At the r2SCAN level, Pd2AgSn (P4/mmm) shows a product of resistivity and electron mean free path along the c direction of 10.94 10⁻¹⁶ Ω m².
At the r2SCAN level, MgCdS2 (Pc) shows a static dielectric constant κ of 9.
According to LDA, ZnCdC2N4 (R-3m) (1 + 1 superlattice) (remark: doubtful: it includes the strain energy of another functional's geometry) has an enthalpy of formation of -0.1 eV/atom.
At the HISS level, Y2CuAgC (P4/mmm) (remark: without LO-TO splitting) shows a highest Γ-point phonon frequency of 625 1/cm.
At the LDA level, HgZnSSe (R3m) (-1.5% biaxial strain in the (0001) plane) shows a strain energy Es of 3.445 meV/atom and an average in-plane stress (σxx + σyy)/2 (tensile > 0) of -1.599 GPa.
According to PET-OMat-S (machine-learned potential), IrGe2 (P6/mmm) has a ΔE relative to Fm-3m of 688.1 meV/atom.
According to r2SCAN, InGaAl2P4 (P-42m) (+0.8% uniaxial strain along [001]) has a mean atomic volume of 22 Å³/atom.
At the HSE06 level, In2HfO5 (Cmcm) shows a computed minimum vertical band gap of 4.163 eV and a harmonic mean of the directional hole effective masses of 1.401 m_e.